DFT results

- baddeleyite-type hafnia, calcium-for-hafnium substitution paired with a tin-for-hafnium substitution, charge -1, spin 1/2, about C1 symmetry, nucleus: Ca with 7 O at 2.19 to 2.44 Å, part of the defect, 2.44 Å from the atom with the most spin: PBEsol on HSE06 geometries (remark: this charge is never the stable one; the isotropic part lacks core polarization) isotropic ⁴³Ca hyperfine coupling a -5.11 MHz, anisotropic ⁴³Ca hyperfine constant b (A∥ = a + 2b) -1.55 MHz
- wurtzite AlN (space group P63mc), Ca on Al's site next to Ti on Al's site, charge +1, spin 1/2, about C1 symmetry, nucleus: Ca with 5 N at 2.16 to 2.84 Å, part of the defect, 2.21 Å from the atom with the most spin: PBEsol on HSE06 geometries (remark: the isotropic part lacks core polarization) isotropic ⁴³Ca hyperfine coupling a 4.20 MHz, anisotropic ⁴³Ca hyperfine constant b (A∥ = a + 2b) -8.90 MHz